hexagonal La2O2S [P-3m1] | r²SCAN with independent particles and G0W0's gap, where absorption reaches 1 per μm (remark: by direct transitions alone, 0.89 eV above the indirect gap) | optical absorption edge taken at α = 1 μm⁻¹ 5.59 eV
orthorhombic KNaTe [Pnma] | r²SCAN+rVV10 | magnetic moment 0.00 μB per atom
trigonal AlBrMgTe$_{2}$ [P3m1] | derived from a calculation of masses (PBEsol's bands fitted to HSE06's, with spin-orbit coupling) | limited electron m*$_{DOS}$ (HSE06) 1.84 m_e
triclinic Cl$_{3}$I [P$\bar{1}$] | r²SCAN+D4 | principal EFG component V$_{zz}$ at Cl 34.37 10²¹ V/m² | EFG asymmetry parameter η at Cl 0.14 | ν$_{NQR}$(³⁵Cl) 34.07 MHz | magnitude of the quadrupole coupling constant (QCC) of ³⁵Cl 67.90 MHz
rock-salt BaS [Fm-3m] | r²SCAN, averaged at 300 K | average hole effective mass 0.91 m_e
orthorhombic OsTe$_{3}$Th [Cmcm] | r²SCAN | calculated band gap 0.44 eV
tetragonal AuCu$_{2}$NbSe$_{4}$ [P$\bar{4}$2m], temperature: 300 | PET-OMAD | highest principal lattice thermal conductivity at 300 K from the Peierls–Boltzmann equation with a machine-learned force field 1.73 W/(m K) | lowest principal lattice thermal conductivity (LTC) at 300 K from a phonon BTE calculation with a machine learning potential (MLP) 1.65 W/(m K) | ratio of maximum to minimum directional lattice thermal conductivity at 300 K from the Boltzmann transport equation with a machine learning interatomic potential 1.04 | orientation-averaged phonon thermal conductivity at 300 K excluding phonon-isotope scattering (BTE with MLIP force constants) 1.69 W/(m K) | mean ratio of phonon linewidth to phonon frequency at 300 K from the Boltzmann equation with MLIP force constants 3.4 % | MFP below which phonons contribute 50% of κ$_{lat}$ at 300 K (ML potential, BTE) 52.7 nm
rhombohedral BiErO$_{3}$ [R3c] | HSE06 (remark: 4f levels left out) | calculated smallest valence-to-conduction band separation at the same k-point 4.49 eV